Computed values

WAl5 (P-1), neutral Al vacancy (next to 9 Al and 3 W), 36-atom cell, W-rich
functional: HSE06
remark: doubtful: it includes the strain energy of another functional's geometry
formation energy E_f: 0.86 eV

Mg6In2Ga intermetallic (#189), neutral Ga self-interstitial, 27-atom cell, from the pure elements
functional: vdW-DF-cx
remark: doubtful: it includes the strain energy of another functional's geometry
formation energy E_f: 1.57 eV